Computed values

## monoclinic RbC3O3 (space group C2/m, No. 12), point defect Vac_C (q = 0) (site 2 of 2), 28-atom supercell
DSH results
calculated HOMO-LUMO energy gap ΔE_HL: 2.627 eV

## ZrFe2Sn (space group Fm-3m)
mBEEF results
strong-absorption edge at α = 10 × 10⁴ cm⁻¹: 1.390 eV
power reflection coefficient at 589 nm: 57.73 %
index of refraction n for 589 nm light: 5.362
optical constant k at λ = 589 nm: 3.204
index of refraction n for 193 nm light: 1.886
optical constant k at λ = 193 nm: 2.341